Computed values

[DFT-LDA] indium tin sulfide In₂SnS (space group I4̄2d), lattice fixed to that of In₂SnSe: calculated band gap = 0.0 eV
[HSE03] ordered GdNiSi₂.₅Ge₀.₅ (space group Amm2): average volume per atom = 16 Å^3/atom
[HISS] Au2GaAlO4 (space group P-6m2): calculated lowest direct bandgap = 2.942 eV
[WC] ordered Mo₀.₅W₀.₅Ge₂ (space group Cmmm): electronic density of states near the Fermi level (within about 0.2 eV) = 0.272 states/eV per atom
[DFT (PBEsol)] CaMgAu₂ intermetallic (space group P4/mmm): E_f = -0.7 eV atom⁻¹
[r2SCAN meta-GGA] Ti₂MoCr intermetallic (space group Fm3̄m) (remark: not the ground state): average volume per atom = 16 Å^3/atom
[PET-MAD-S 1.6 (machine-learned potential)] Pb₅CdSe₃Te₃ (space group P3m1) (remark: without LO-TO splitting): highest-frequency Γ mode without LO–TO splitting = 144 1/cm
[DFT-LDA] Ti₄NbS₅Se₅ (space group P3m1): calculated band gap = 0.0 eV
[HISS] magnesium lead tin selenide MgPbSn₄Se₆ (space group P2/m), +2.4% shear, axes [001] and [010]: strain energy = 2.124 meV/atom, shear stress component = 1.039 GPa
[DFT-LDA] MoS3 (space group Imma), +2% biaxial strain in the (001) plane: electronic density of states near the Fermi level (within about 0.2 eV) = 0.681 states/eV per atom
[r²SCAN+rVV10] PbC₂O₄ (space group C2/c) (remark: without LO-TO splitting): highest-frequency Γ mode without LO–TO splitting = 1613 1/cm
[DFT (PBEsol)] cesium silver rhodium chloride Cs₂AgRhCl₆ (space group P3̄m1), +2% biaxial strain parallel to (101̄0): lowest optical phonon frequency at Γ (imaginary shown as negative) = 41.82 1/cm, mean electronic dielectric constant ε∞ = 3.303, zero-frequency electronic refractive index (directional average) = 1.817
[r2SCAN meta-GGA] Ag3TaSSe3 (space group R3m): lattice parameter a = 8.638 Å, unit cell dimension c = 11.00 Å, mass density = 5.421 g/cc, nearest-neighbor distance averaged over all atoms = 2.455 Å, minimum distance from Ta to its nearest neighbors = 2.315 Å, longest Ta–X distance (X = first-shell neighbor) = 2.471 Å
[evGW@r²SCAN] sodium strontium lanthanum bromide NaSrLaBr₆ (space group P3): calculated band gap = 7.1 eV
[optB86b-vdW+SOC] vanadium tungsten cobalt antimonide VWCo₂Sb₂ (space group P4̄m2): magnetic moment = 0.5 Bohr magnetons per atom
[DFT (PBEsol)] YNi₂SiAs (space group Fmm2): average volume per atom = 15 Å^3/atom